DFT results

r²SCAN with the coupling to phonons run on AlB2-type B₂Y finished: linear specific heat coefficient at the r2SCAN level = 2.84 mJ/(mol K²)
r²SCAN with the coupling to phonons run on BeHoSi (P6̄m2, no. 187) finished: linear specific heat coefficient at the r2SCAN level = 3.46 mJ/(mol K²)